4H-SiC, nearest-neighbor Be_Si–B_Si pair, 4H polytype, charge 0, spin 1/2, on the hexagonal site of Si and the hexagonal site of Si, about C1 symmetry, nucleus: Si with 4 C at 1.86 to 1.93 Å, 1.86 Å from the atom with the most spin | PBEsol on HSE06 geometries (remark: the cell is far too small for this state; the isotropic part lacks core polarization) | isotropic hyperfine interaction with the ²⁹Si nucleus: 4.50 MHz | anisotropic part b of the silicon-29 hyperfine interaction (where A∥ = a + 2b): -0.63 MHz
diamond cubic Si (Fd-3m), Bi on Si's site next to S on Si's site, charge 0, spin 1/2, about Cs symmetry, nucleus: Si with 4 Si at 2.36 to 2.37 Å, 5.87 Å from the atom with the most spin, mean of 2 alike | PBEsol on HSE06 geometries (remark: probably depends on the cell's size; the isotropic part lacks core polarization) | isotropic hyperfine interaction with the ²⁹Si nucleus: -19.8 MHz | anisotropic part b of the silicon-29 hyperfine interaction (where A∥ = a + 2b): -0.35 MHz